compound & space group & method & result \\
\hline
orthorhombic Mo$_{2}$Nb$_{3}$W & No. 74 & r2SCAN meta-GGA & small-sphere absorption in water over the 400–700 nm range 12 μm²/μm³; small-sphere absorption in water over the 700–1350 nm range 3.8 μm²/μm³ \\
C7H8AgN3O4 & No. 2 & r2SCAN+SOC & r²SCAN energy gap with spin-orbit interaction 2.91 eV \\
hexagonal Al$_{3}$Ni$_{2}$PtZr$_{3}$ & No. 189 & r2SCAN meta-GGA & shear modulus of elasticity 54.9 GPa; E-modulus 147 GPa; Poisson's ratio 0.34; ρ 7.45 g/cc; bulk modulus 151 GPa; universal anisotropy 2.1 \\
monoclinic GaS$_{5}$Y$_{5}$ & No. 12 & r2SCAN meta-GGA & interband ε$_{2}$ at 0.5 eV 19; interband ε$_{2}$ at 0.75 eV 13; interband ε$_{2}$ at 1 eV 11; interband ε$_{2}$ at 1.25 eV 8.6; interband ε$_{2}$ at 1.5 eV 7.2; interband ε$_{2}$ at 2 eV 4.6 \\
tetragonal EuGeN$_{2}$ & No. 122 & r2SCAN meta-GGA & Ge–N nearest-neighbor distance 1.87 Å; Eu–N nearest-neighbor distance 2.55 Å \\
cubic AlCuHfNi & No. 216 & r2SCAN meta-GGA & mean atoms-in-molecules (AIM) basin volume for Hf 13.2 Å³; mean atoms-in-molecules (AIM) basin volume for Ni 17.6 Å³; mean atoms-in-molecules (AIM) basin volume for Cu 16.1 Å³; mean atoms-in-molecules (AIM) basin volume for Al 9.7 Å³ \\
orthorhombic Ge$_{3}$LiSr$_{2}$ & No. 69 & r2SCAN meta-GGA & α$_{s}$ (opaque sample) 61 %; VLT (10 nm film) 33 %; hyperbolic bandwidth 0.00 eV; mean interband ε″ (800–2500 nm) 11 \\
tetragonal CNi$_{6}$Sc$_{2}$ & No. 123 & r2SCAN meta-GGA & unscreened plasma energy of the conduction electrons 2.81 eV; lowest unscreened intraband plasma energy over electric-field directions 2.16 eV; lowest volume plasmon energy E$_{p}$ 10.84 eV; plasmonic figure of merit −ε′/ε″ at 633 nm 0.22; α$_{s}$ (opaque sample) 44 %; VLT (10 nm film) 24 % \\
orthorhombic BrKO$_{3}$U & No. 63 & r2SCAN shifted to the HSE06 gap & photon energy at which the direct absorption coefficient reaches 1 μm⁻¹ 3.75 eV; calculated offset of the absorption onset above the band gap 0.11 eV; photon energy at which the direct absorption coefficient reaches 10 μm⁻¹ 4.03 eV; coefficient of direct absorption for 589 nm light 0.00 per μm; ideal solar cell efficiency for a 0.5 μm thick absorber with direct absorption only 0.4 % \\
LaCu3 & Pnma & r2SCAN meta-GGA & shortest Cu–Cu distance 2.49 Å; La–Cu nearest-neighbor distance 2.88 Å \\
trigonal BiInO$_{6}$Te & No. 163 & r2SCAN meta-GGA & effective hole mass parallel to the ab plane 0.81 m_0; hole effective mass along [001] 0.64 m_0 \\
Li5IrO4 & C2/m & r2SCAN meta-GGA & magnitude of the Ir spin magnetic moment with spin-orbit coupling 0.88 μ_B \\
hexagonal Cu$_{3}$Pd$_{2}$Y & No. 191 & r2SCAN meta-GGA & worst-axis ρ$_{0λ}$ 18.3 ×10⁻¹⁶ Ω m² \\
orthorhombic Ca$_{2}$NiPdZn & No. 44 & r2SCAN meta-GGA & small-sphere absorption in water over the 400–700 nm range 23 μm²/μm³; small-sphere absorption in water over the 700–1350 nm range 7.4 μm²/μm³ \\
C12H9AgN4O3 & No. 2 & r2SCAN+rVV10 & Ag 4d orbital occupancy per atom 9.8; centroid of the occupied Ag 4d PDOS (E$_{VBM}$ = 0) -2.00 eV; C 2p orbital occupancy per atom 2.7; centroid of the occupied C 2p PDOS (E$_{VBM}$ = 0) -5.54 eV; O 2p orbital occupancy per atom 4.5; centroid of the occupied O 2p PDOS (E$_{VBM}$ = 0) -3.92 eV \\
tetragonal Au$_{3}$MnPd$_{4}$ & No. 139 & r2SCAN meta-GGA & worst-axis ρ$_{0λ}$ 16.0 ×10⁻¹⁶ Ω m²; current spin polarization 40 % \\
monoclinic Rb$_{3}$Te$_{6}$UY$_{2}$ & No. 12 & r2SCAN+rVV10 & volume per atom 38 Å^3/atom \\
rhombohedral Br$_{6}$KNa$_{2}$Pu & No. 146 & r2SCAN+U & EFG V$_{zz}$ (K) 0.55 ×10²¹ V/m²; EFG asymmetry parameter η at the K site 0.16; magnitude of e²qQ/h at the K site 0.806 MHz; highest-frequency K NQR line 0.405 MHz \\
tetragonal Co$_{4}$In$_{5}$Pd & No. 123 & r2SCAN meta-GGA & worst-axis ρ$_{0λ}$ 34.5 ×10⁻¹⁶ Ω m² \\
cubic InPdPtSc & No. 216 & r2SCAN meta-GGA & Pd–In nearest-neighbor distance 2.83 Å; Sc–Pd nearest-neighbor distance 2.83 Å; Sc–Pt nearest-neighbor distance 2.83 Å \\
KPI4 & C2 & r2SCAN+rVV10 & E$_{form}$ -0.5 eV atom⁻¹ \\
orthorhombic IrO$_{4}$Sr & No. 36 & HSE06 hybrid DFT & calculated smallest direct gap 1.65 eV \\
Tl2MnInO6 & P1 & HSE06 hybrid DFT & calculated smallest direct gap 0.84 eV \\
rhombohedral CuGa$_{4}$Pt$_{2}$Sr & No. 166 & r2SCAN meta-GGA & bulk elastic modulus 82 GPa \\